Formula	Space group	System	Theory	Remark	Energy of substitution [eV]
Ca5GaGe2	I4/mcm	Si_Ga defect, 1 in 4	hybrid DFT (HSE06)	-	-0.31
Hf3SSe9Zr2	P3m1	Bi_Se defect (site 1 of 9), 1 in 36	DFT (r2SCAN)	doubtful: it includes the strain energy of another functional's geometry	2.83
HfSe3	P21/m	Au substituting for Se (site 1 of 3), 1 in 24	rVV10	-	0.76
In3N2Sc9	P-3m1	Zn_In defect (site 2 of 2), 1 in 6	DFT (r2SCAN)	-	0.78